Simulation summary

MgZnO2 in R3m; DFT (LDA); mean atomic volume: 11.4 Å3/atom
beta-Sn₃N₄; SevenNet-l3i5 (machine-learned potential); mean atomic volume: 17.4 Å3/atom
Co4Cu in Cm, -3% uniaxial strain along [100]; SevenNet-0 (machine-learned potential); mean atomic volume: 11.0 Å3/atom
Ni4GeSi3 in P21; DFT-PBEsol; mean atomic volume: 12.1 Å3/atom